Simulation summary

crystal  symmetry  functional  permittivity at 633 nm (ε1)  permittivity at 633 nm (ε2)
Ca2PtSn3  Cm  r²SCAN  2.2  23
CaIrZnIn  #12  r²SCAN  -5.4  19
Au₃Al₂  #62  r²SCAN  -14  23
La₃IrPt₂  #12  r²SCAN  2.0  8.4
Mg₃Ga₈  #12  r²SCAN  -38  33
Sc2Zn2In  P4/mbm  r²SCAN  -3.3  20
Y2Cu2Ag  Cmmm  r²SCAN  -7.7  8.3
NiCuSn₄  #123  r²SCAN  -19  27
Mg₇Cu  #187  r²SCAN  -34  14
Sc₂IrZn  #123  r²SCAN  -3.5  16
ZrTi₂NbN₄  #10  r²SCAN  -14  4.1
MAX-phase Ti₂AlN  -  r²SCAN  6.0  14
BaMgInSn₂  #119  r²SCAN  6.3  25
K₃Ag₂F₇  #68  r²SCAN  -1.1  0.48
ScVRu₂  #123  r²SCAN  9.8  49
TiNi₃Zn₂  #123  r²SCAN  -5.7  18